formula	space group	theory	result
HfTa3PbB4	Cmcm	DFT (r2SCAN)	elongation of the equilibrium crystal habit 1.21; particle flatness (Wulff model) 11.61; area fraction of the dominant facet family in the Wulff shape 87 %; surface energy weighted by Wulff facet area fractions 0.49 J/m²; degree of sphericity of the equilibrium crystal habit 0.39
Rb$_{2}$Ba$_{4}$Mn$_{5}$TeO$_{18}$	No. 166	r2SCAN+U	elongation of the equilibrium crystal habit 1.68; area fraction of the dominant facet family in the Wulff shape 62 %; surface energy weighted by Wulff facet area fractions 0.72 J/m²; formation energy of a 5-nanometer particle -2.140 eV/atom; degree of sphericity of the equilibrium crystal habit 0.88
Sc$_{6}$As$_{5}$Te	No. 12	DFT (r2SCAN)	elongation of the equilibrium crystal habit 1; particle flatness (Wulff model) 1; area fraction of the dominant facet family in the Wulff shape 67 %; surface energy weighted by Wulff facet area fractions 0.66 J/m²; formation energy of a 5-nanometer particle -1.441 eV/atom; degree of sphericity of the equilibrium crystal habit 0.81
RbTlCa6Nb16O32	P1	DFT (r2SCAN)	elongation of the equilibrium crystal habit 1.03; particle flatness (Wulff model) 4.54; area fraction of the dominant facet family in the Wulff shape 71 %; surface energy weighted by Wulff facet area fractions 0.68 J/m²; formation energy of a 5-nanometer particle -2.684 eV/atom; degree of sphericity of the equilibrium crystal habit 0.62
TaSe2	R-3m	r2SCAN+rVV10	elongation of the equilibrium crystal habit 1; particle flatness (Wulff model) 2.47; area fraction of the dominant facet family in the Wulff shape 41 %; surface energy weighted by Wulff facet area fractions 0.36 J/m²; formation energy of a 5-nanometer particle -0.847 eV/atom; degree of sphericity of the equilibrium crystal habit 0.80
Rb$_{2}$Ca$_{3}$Si$_{4}$Te$_{4}$O$_{24}$	No. 148	r2SCAN+rVV10	elongation of the equilibrium crystal habit 1; particle flatness (Wulff model) 3.19; area fraction of the dominant facet family in the Wulff shape 60 %; surface energy weighted by Wulff facet area fractions 0.40 J/m²; formation energy of a 5-nanometer particle -2.077 eV/atom; degree of sphericity of the equilibrium crystal habit 0.73
Rb$_{2}$Ba$_{3}$Mo$_{3}$Re$_{2}$O$_{20}$	No. 88	DFT (r2SCAN)	elongation of the equilibrium crystal habit 1; particle flatness (Wulff model) 1.57; surface energy weighted by Wulff facet area fractions 0.37 J/m²; formation energy of a 5-nanometer particle -2.403 eV/atom; degree of sphericity of the equilibrium crystal habit 0.88
Y$_{4}$PI$_{5}$	No. 12	r2SCAN+rVV10	elongation of the equilibrium crystal habit 2.17; particle flatness (Wulff model) 1.32; area fraction of the dominant facet family in the Wulff shape 46 %; surface energy weighted by Wulff facet area fractions 0.33 J/m²; formation energy of a 5-nanometer particle -1.451 eV/atom; degree of sphericity of the equilibrium crystal habit 0.77
Y$_{2}$InN	No. 63	DFT (r2SCAN)	elongation of the equilibrium crystal habit 1.01; particle flatness (Wulff model) 1.04; area fraction of the dominant facet family in the Wulff shape 39 %; surface energy weighted by Wulff facet area fractions 1.12 J/m²; formation energy of a 5-nanometer particle -1.035 eV/atom; degree of sphericity of the equilibrium crystal habit 0.92
Pd$_{2}$B	No. 58	DFT (r2SCAN)	elongation of the equilibrium crystal habit 1.12; particle flatness (Wulff model) 1.03; area fraction of the dominant facet family in the Wulff shape 25 %; surface energy weighted by Wulff facet area fractions 1.63 J/m²; formation energy of a 5-nanometer particle -0.114 eV/atom; degree of sphericity of the equilibrium crystal habit 0.95
Sc6SbSe3	P21/m	DFT (r2SCAN)	elongation of the equilibrium crystal habit 1.03; particle flatness (Wulff model) 1.06; area fraction of the dominant facet family in the Wulff shape 19 %; surface energy weighted by Wulff facet area fractions 0.85 J/m²; formation energy of a 5-nanometer particle -1.124 eV/atom; degree of sphericity of the equilibrium crystal habit 0.93
CsHfZrTi$_{4}$GaSi$_{9}$Te$_{2}$	No. 25	r2SCAN+rVV10	elongation of the equilibrium crystal habit 1.01; particle flatness (Wulff model) 4.63; area fraction of the dominant facet family in the Wulff shape 71 %; surface energy weighted by Wulff facet area fractions 0.65 J/m²; formation energy of a 5-nanometer particle -0.542 eV/atom; degree of sphericity of the equilibrium crystal habit 0.62